Computed values

gas-phase dissociative ionization e⁻ + P(NEtMe)2(OH) → P(NEtMe)2 + OH⁺ + 2 e⁻ by B2GP-PLYP-D3(BJ)//ωB97X-D3(BJ) (remark: not checked against measurements) → reaction threshold energy from thermochemistry at 0 K 17.02 eV
the gas-phase dissociative ionization e⁻ + MnCp(CO)2(PF3) → MnCp(CO)2⁺ + PF3 + 2 e⁻ by ωB97M-V//ωB97X-D3(BJ) (remark: not checked against measurements; the double hybrid and the other functionals disagree; a ground state's spin is unsure) → reaction threshold energy from thermochemistry at 0 K 8.38 eV
gas-phase dissociative electron attachment e⁻ + Ta(NtBu)F → TaF⁻ + NtBu by CCSD(T)//ωB97X-D3(BJ) (remark: not checked against measurements) → reaction threshold energy from thermochemistry at 0 K 5.44 eV
gas-phase dissociative ionization e⁻ + SbH(tBu)2 → Sb(tBu)2 + H⁺ + 2 e⁻ by r2SCAN-D4//ωB97X-D3(BJ) (remark: not checked against measurements) → reaction threshold energy from thermochemistry at 0 K 16.36 eV
the gas-phase dissociative electron attachment e⁻ + GaMe2(SiCl3) → GaMe2⁻ + SiCl3 by CCSD(T)//ωB97X-D3(BJ) (remark: not checked against measurements) → reaction threshold energy from thermochemistry at 0 K 2.13 eV
gas-phase dissociative electron attachment e⁻ + HfCl2(OMe)2 → HfCl(OMe)2⁻ + Cl by CCSD(T)//ωB97X-D3(BJ) (remark: not checked against measurements) → reaction threshold energy from thermochemistry at 0 K 4.57 eV
the gas-phase dissociative electron attachment e⁻ + WMe5 → WMe4 + CH3⁻ by CCSD(T)//ωB97X-D3(BJ) (remark: not checked against measurements) → reaction threshold energy from thermochemistry at 0 K 1.74 eV
gas-phase dissociative electron attachment e⁻ + Fe(acac) → Fe + acac⁻, acac: acetylacetonato by CCSD(T)//ωB97X-D3(BJ) (remark: not checked against measurements; a ground state's spin is unsure) → reaction threshold energy from thermochemistry at 0 K 0.82 eV
gas-phase ion-pair dissociation e⁻ + TaCl₅(AsH₃) → TaCl₄(AsH₃)⁺ + Cl⁻ + e⁻ by CCSD(T)//ωB97X-D3(BJ) (remark: not checked against measurements) → reaction threshold energy from thermochemistry at 0 K 6.95 eV
gas-phase dissociative ionization e⁻ + FeCp(SiH3)(CO) → Fe(SiH3)(CO)⁺ (rearranged) + Cp + 2 e⁻ by r2SCAN-D4//ωB97X-D3(BJ) (remark: not checked against measurements; a ground state's spin is unsure) → reaction threshold energy from thermochemistry at 0 K 11.15 eV
gas-phase dissociative ionization e⁻ + Sn(hmds)(OH) → Sn(OH) + hmds⁺ (rearranged) + 2 e⁻, hmds: bis(trimethylsilyl)amido by ωB97M-V//ωB97X-D3(BJ) (remark: not checked against measurements) → reaction threshold energy from thermochemistry at 0 K 9.08 eV
gas-phase dissociative electron attachment e⁻ + P(NEtMe)2(OH) → P(NEtMe)(OH) + NEtMe⁻ by ωB97M-V//ωB97X-D3(BJ) (remark: not checked against measurements) → reaction threshold energy from thermochemistry at 0 K 2.51 eV
gas-phase dissociative electron attachment e⁻ + Cu(nacnac)(CNMe) → Cu(CNMe)⁻ (as loosely held pieces) + nacnac, CNMe: methyl isocyanide, nacnac: N,N'-dimethyl-2,4-pentanediiminato by ωB97M-V//ωB97X-D3(BJ) (remark: not checked against measurements) → reaction threshold energy from thermochemistry at 0 K 3.32 eV
gas-phase dissociative electron attachment e⁻ + SbH(iPr)2 → SbH(iPr)⁻ + iPr by B2GP-PLYP-D3(BJ)//ωB97X-D3(BJ) (remark: not checked against measurements) → reaction threshold energy from thermochemistry at 0 K 1.03 eV
gas-phase dissociative electron attachment e⁻ + LaCl2(OSiMe3) → LaCl2 + OSiMe3⁻ by r2SCAN-D4//ωB97X-D3(BJ) (remark: not checked against measurements) → reaction threshold energy from thermochemistry at 0 K 2.74 eV
gas-phase dissociative electron attachment e⁻ + MnCp(CO)2(CNMe) → MnCp(CO)(CNMe)⁻ + CO, CNMe: methyl isocyanide by ωB97M-V//ωB97X-D3(BJ) (remark: not checked against measurements; the double hybrid and the other functionals disagree; spin-contaminated) → reaction threshold energy from thermochemistry at 0 K 0.86 eV
the gas-phase dissociative ionization e⁻ + Cu(NEt2) → Cu + NEt2⁺ (rearranged) + 2 e⁻ by CCSD(T)//ωB97X-D3(BJ) (remark: not checked against measurements) → reaction threshold energy from thermochemistry at 0 K 7.36 eV
dissociative electron attachment to gas-phase Cr(CO)₄(N₂) producing Cr(CO)₃(N₂)⁻ and CO by PBE0-D3(BJ)//ωB97X-D3(BJ) (remark: not checked against measurements; the double hybrid and the other functionals disagree) → reaction threshold energy from thermochemistry at 0 K 0.05 eV
gas-phase reaction e + TeCl(NiPr₂) → Te(NiPr₂) + Cl⁺ + 2e by r2SCAN-D4//ωB97X-D3(BJ) (remark: not checked against measurements) → reaction threshold energy from thermochemistry at 0 K 15.75 eV
dissociative electron attachment to gas-phase Mn(CF₃)(CO)₅ producing Mn(CF₃)(CO)₄⁻ and CO by ωB97M-V//ωB97X-D3(BJ) (remark: not checked against measurements) → reaction threshold energy from thermochemistry at 0 K -0.90 eV
gas-phase dissociative ionization e⁻ + PtCpMe3 → PtMe3 + Cp⁺ + 2 e⁻ by B2GP-PLYP-D3(BJ)//ωB97X-D3(BJ) (remark: not checked against measurements) → reaction threshold energy from thermochemistry at 0 K 11.66 eV
gas-phase dissociative electron attachment e⁻ + GaBr3(OMe2) → GaBr3⁻ + Me2O by CCSD(T)//ωB97X-D3(BJ) (remark: not checked against measurements) → reaction threshold energy from thermochemistry at 0 K -0.94 eV
gas-phase dissociative electron attachment e⁻ + SbH2(OtBu) → SbH2 + OtBu⁻ by B2GP-PLYP-D3(BJ)//ωB97X-D3(BJ) (remark: not checked against measurements) → reaction threshold energy from thermochemistry at 0 K 0.96 eV
gas-phase ion-pair formation e⁻ + SbMe2(OSiMe3) → SbMe(OSiMe3)⁺ + CH3⁻ + e⁻ by r2SCAN-D4//ωB97X-D3(BJ) (remark: not checked against measurements) → reaction threshold energy from thermochemistry at 0 K 9.52 eV
gas-phase dissociative ionization e⁻ + Sc(vinyl)3 → Sc(vinyl)2⁺ + C2H3 + 2 e⁻ by CCSD(T)//ωB97X-D3(BJ) (remark: not checked against measurements) → reaction threshold energy from thermochemistry at 0 K 9.32 eV
gas-phase dissociative ionization e⁻ + Co(acac)(C2H4) → Co(C2H4) + acac⁺ (rearranged) + 2 e⁻, acac: acetylacetonato by B2GP-PLYP-D3(BJ)//ωB97X-D3(BJ) (remark: not checked against measurements; spin-contaminated; a ground state's spin is unsure) → reaction threshold energy from thermochemistry at 0 K 13.23 eV
gas-phase dissociative ionization e⁻ + SeMe(NHtBu) → SeMe + NHtBu⁺ (rearranged) + 2 e⁻ by CCSD(T)//ωB97X-D3(BJ) (remark: not checked against measurements) → reaction threshold energy from thermochemistry at 0 K 7.37 eV
gas-phase ion-pair formation e⁻ + V(NtBu)H3 → V(NtBu)H2⁺ (rearranged) + H⁻ + e⁻ by CCSD(T)//ωB97X-D3(BJ) (remark: not checked against measurements; some of this molecule's thresholds have a large triples correction) → reaction threshold energy from thermochemistry at 0 K 8.20 eV
gas-phase ion-pair formation e⁻ + HfCp(NH2)2 → HfCp(NH2)⁺ + NH2⁻ + e⁻ by CCSD(T)//ωB97X-D3(BJ) (remark: not checked against measurements) → reaction threshold energy from thermochemistry at 0 K 9.68 eV
the gas-phase dissociative electron attachment e⁻ + CoCp(CO)(SMe2) → CoCp(CO)⁻ + Me2S by PBE0-D3(BJ)//ωB97X-D3(BJ) (remark: not checked against measurements; the double hybrid and the other functionals disagree; a ground state's spin is unsure) → reaction threshold energy from thermochemistry at 0 K -0.16 eV
gas-phase dissociative ionization e⁻ + BBr3(NHMe2) → BBr3 + HNMe2⁺ + 2 e⁻ by r2SCAN-D4//ωB97X-D3(BJ) (remark: not checked against measurements) → reaction threshold energy from thermochemistry at 0 K 9.31 eV
the gas-phase dissociative electron attachment e⁻ + PtMe3(NH2) → PtMe2(NH2)⁻ + CH3 by CCSD(T)//ωB97X-D3(BJ) (remark: not checked against measurements) → reaction threshold energy from thermochemistry at 0 K -0.10 eV